Computed values

oxygen vacancy (V_O) in amorphous gallium zinc oxide with Ga:Zn = 5:1 (mean over samples) was studied in HISS + transition-state theory with r2SCAN prefactors (remark: a learned potential made the glass; not checked against measurements), where its activation energy of the defect's diffusivity (charge +2, 100 to 400 °C) equals 1.72 eV.

Within HSE06 (relaxed in HSE06) + transition-state theory with r2SCAN prefactors, interstitial H in amorphous In-Ga-Zn oxide (In:Ga:Zn = 2:3:1) (174-atom sample no. 3) (remark: a learned potential made the glass; the activation energy is too high, to judge by measurements) is found to have an activation energy of the defect's diffusivity (charge +1, 100 to 400 °C) of 1.12 eV and a log10 of the diffusivity's Arrhenius prefactor in cm²/s (charge +1, 100 to 400 °C) of -1.9.

H interstitial in amorphous In-Zn-O (In:Zn = 1:5) (150-atom sample no. 6) was studied in HISS + transition-state theory with r2SCAN prefactors (remark: a learned potential made the glass; the activation energy is too high, to judge by measurements), where its activation energy of the defect's diffusivity (charge +1, 100 to 400 °C) equals 0.91 eV and its log10 of the diffusivity's Arrhenius prefactor in cm²/s (charge +1, 100 to 400 °C) equals -2.2.

an O vacancy in amorphous InGaZnO4 (cooled at 3 K/ps) (168-atom sample no. 5) was studied in HSE06 + transition-state theory with r2SCAN prefactors (remark: a learned potential made the glass; not checked against measurements), where its activation energy of the defect's diffusivity (charge +2, 100 to 400 °C) equals 1.67 eV and its log10 of the diffusivity's Arrhenius prefactor in cm²/s (charge +2, 100 to 400 °C) equals -0.9.

H interstitial in amorphous Ga2O3 (180-atom sample no. 5) was studied in HISS + transition-state theory with r2SCAN prefactors (remark: a learned potential made the glass; the activation energy is too high, to judge by measurements), where its activation energy of the defect's diffusivity (charge +1, 100 to 400 °C) equals 1.49 eV and its log10 of the diffusivity's Arrhenius prefactor in cm²/s (charge +1, 100 to 400 °C) equals -1.4.

interstitial hydrogen in amorphous indium gallium zinc oxide (In:Ga:Zn = 3:2:1) (174-atom sample no. 5) was studied in r2SCAN + transition-state theory (remark: a learned potential made the glass; the activation energy is too high, to judge by measurements), where its activation energy of the defect's diffusivity (charge +1, 100 to 400 °C) equals 0.95 eV and its log10 of the diffusivity's Arrhenius prefactor in cm²/s (charge +1, 100 to 400 °C) equals -2.3.

Within r2SCAN + transition-state theory, oxygen vacancy in 3:1:1 amorphous In-Ga-Zn oxide (In:Ga:Zn cation ratio) (168-atom sample no. 5) (remark: a learned potential made the glass; not checked against measurements; corrected for the glass's own relaxation) is found to have an activation energy of the defect's diffusivity (charge +2, 100 to 400 °C) of 0.93 eV and a log10 of the diffusivity's Arrhenius prefactor in cm²/s (charge +2, 100 to 400 °C) of -2.7.

Within r2SCAN + transition-state theory, interstitial hydrogen in amorphous indium gallium zinc oxide (In:Ga:Zn = 1:2:1) (171-atom sample no. 4) (remark: a learned potential made the glass; the activation energy is too high, to judge by measurements) is found to have an activation energy of the defect's diffusivity (charge +1, 100 to 400 °C) of 1.46 eV and a log10 of the diffusivity's Arrhenius prefactor in cm²/s (charge +1, 100 to 400 °C) of -1.4.

H interstitial in amorphous In-Ga-O (In:Ga = 1:1) (mean over samples) was studied in HISS + transition-state theory with r2SCAN prefactors (remark: a learned potential made the glass; the activation energy is too high, to judge by measurements), where its activation energy of the defect's diffusivity (charge +1, 100 to 400 °C) equals 1.56 eV.

Within HISS + transition-state theory with r2SCAN prefactors, H interstitial in amorphous In-Zn-O (In:Zn = 1:1) (162-atom sample no. 7) (remark: a learned potential made the glass; the activation energy is too high, to judge by measurements) is found to have an activation energy of the defect's diffusivity (charge +1, 100 to 400 °C) of 1.14 eV and a log10 of the diffusivity's Arrhenius prefactor in cm²/s (charge +1, 100 to 400 °C) of -1.8.

H interstitial in amorphous In-Zn-O (In:Zn = 2:1) (168-atom sample no. 5) was studied in HISS + transition-state theory with r2SCAN prefactors (remark: a learned potential made the glass; the activation energy is too high, to judge by measurements), where its activation energy of the defect's diffusivity (charge +1, 100 to 400 °C) equals 1.41 eV and its log10 of the diffusivity's Arrhenius prefactor in cm²/s (charge +1, 100 to 400 °C) equals -1.0.

interstitial hydrogen in amorphous indium gallium zinc oxide (In:Ga:Zn = 5:1:6) (162-atom sample no. 4) was studied in HSE06 (relaxed in HSE06) + transition-state theory with r2SCAN prefactors (remark: a learned potential made the glass; the activation energy is too high, to judge by measurements), where its activation energy of the defect's diffusivity (charge +1, 100 to 400 °C) equals 1.00 eV and its log10 of the diffusivity's Arrhenius prefactor in cm²/s (charge +1, 100 to 400 °C) equals -1.5.

Within HISS + transition-state theory with r2SCAN prefactors, oxygen vacancy (V_O) in amorphous indium gallium oxide with In:Ga = 1:5 (180-atom sample no. 8) (remark: a learned potential made the glass; not checked against measurements) is found to have an activation energy of the defect's diffusivity (charge +2, 100 to 400 °C) of 1.52 eV and a log10 of the diffusivity's Arrhenius prefactor in cm²/s (charge +2, 100 to 400 °C) of -1.3.

interstitial H in amorphous In-Ga-Zn oxide (In:Ga:Zn = 2:1:1) (171-atom sample no. 6) was studied in HISS + transition-state theory with r2SCAN prefactors (remark: a learned potential made the glass; the activation energy is too high, to judge by measurements), where its activation energy of the defect's diffusivity (charge +1, 100 to 400 °C) equals 1.32 eV and its log10 of the diffusivity's Arrhenius prefactor in cm²/s (charge +1, 100 to 400 °C) equals -0.7.

interstitial H in amorphous In-Ga-Zn oxide (In:Ga:Zn = 4:1:1) (174-atom sample no. 7) was studied in r2SCAN + transition-state theory (remark: a learned potential made the glass; the activation energy is too high, to judge by measurements; corrected for the glass's own relaxation), where its activation energy of the defect's diffusivity (charge +1, 100 to 400 °C) equals 1.00 eV and its log10 of the diffusivity's Arrhenius prefactor in cm²/s (charge +1, 100 to 400 °C) equals -2.0.

H interstitial in amorphous Ga-Zn-O (Ga:Zn = 1:1) (mean over samples) was studied in r2SCAN + transition-state theory (remark: a learned potential made the glass; the activation energy is too high, to judge by measurements), where its activation energy of the defect's diffusivity (charge +1, 100 to 400 °C) equals 1.12 eV.